First-principles data

PBE0-D3(BJ) predicts that the gas-phase reaction BiCl → Bi + Cl (remark: spin-orbit coupling is treated only roughly) has a d(Bi-Cl) to the leaving ligand in the reactant of 2.432 angstrom, a total Wiberg-Mayer bond order to the dissociating ligand of 0.98, a relaxed force constant (1/compliance constant) of the scissile bond of 202 N/m, a sum of Bader atomic charges over the leaving ligand in the reactant of -0.54 e and an electronic dissociation energy to unrelaxed fragments of 303 kJ/mol.
PBE0-D3(BJ) gives the gas-phase reaction BiCl3 → BiCl2 + Cl a d(Bi-Cl) to the leaving ligand in the reactant of 2.423 angstrom, a total Wiberg-Mayer bond order to the dissociating ligand of 0.85, a relaxed force constant (1/compliance constant) of the scissile bond of 201 N/m, a sum of Bader atomic charges over the leaving ligand in the reactant of -0.52 e and an electronic dissociation energy to unrelaxed fragments of 326 kJ/mol.